Calculated properties

cubic Laves phase LaAl2 by anisotropic Eliashberg theory in r2SCAN => superconducting transition temperature from anisotropic Eliashberg theory in r2SCAN, including any correction for spin-orbit coupling 3.2 K